{"formula": "Ag2Cu(001) surface", "sg": "Fmmm", "case": "16.4 Å thin film", "xc": "BEEF-vdW", "remark": "doubtful: it includes the strain energy of another functional's geometry", "surface energy per unit area [J/m2]": 0.79}
{"formula": "LiVF4", "sg": "Cmmm", "case": "(010) surface, 10.0 Å film", "xc": "DFT-PBEsol", "surface energy per unit area [J/m2]": 0.10}
{"formula": "NbCuAl(110) surface", "sg": "I4mm", "case": "4.1 Å thin film", "xc": "DFT-PBEsol", "surface energy per unit area [J/m2]": 1.93}
{"formula": "Sc3PdGa2", "sg": "P4/mmm", "case": "(101) surface, 6.3 Å film", "xc": "DFT-r2SCAN", "surface energy per unit area [J/m2]": 1.59}
{"formula": "Fe3Ga2(10-11) surface", "sg": "R-3m", "case": "4.2 Å thin film", "xc": "PBEsol+SOC", "remark": "doubtful: it includes the strain energy of another functional's geometry", "surface energy per unit area [J/m2]": 1.88}
{"formula": "Sc2CoSi2(010) surface", "sg": "C2/m", "case": "5.9 Å thin film", "xc": "DFT-r2SCAN", "surface energy per unit area [J/m2]": 2.14}
{"formula": "Cs3K2AuAs2", "sg": "R-3m", "case": "(11-20) surface, 8.9 Å film", "xc": "DFT-r2SCAN", "surface energy per unit area [J/m2]": 0.36}
{"formula": "TiTa2W4(001) surface", "sg": "C2/m", "case": "21.3 Å thin film", "xc": "PET-MAD-S 1.6 (machine-learned potential)", "surface energy per unit area [J/m2]": 3.75}